Compound, Symmetry, Case, Method, Result
tetragonal CsLiHgTe₂, I4̄m2, "gold-for-mercury substitution, 1 in 5", r2SCAN, length of lattice vector a 4.623 Å; cell length c 15.80 Å; mean dopant-site bond length (CN = 4) 2.808 Å; volume change per atom -1.657 %
YSc3In2N6, C2, "C substituting for N (site 1 of 3), 1 in 18", r2SCAN, length of lattice vector a 5.684 Å; cell parameter along the b axis 9.904 Å; cell length c 5.626 Å; mean dopant-site bond length (CN = 6) 2.339 Å; volume change per atom 0.695 %